First-principles data

## Mg at the Σ7 (21-30)[0001] symmetric tilt grain boundary in hcp Ru, substituting for Ru, 3.28 solute atoms per nm²
r²SCAN results
shortest Mg-Ru distance: 2.74 Å
Bader charge of the Mg solute: 1.61 e
expansion normal to the boundary, relative to the clean one: 0.12 Å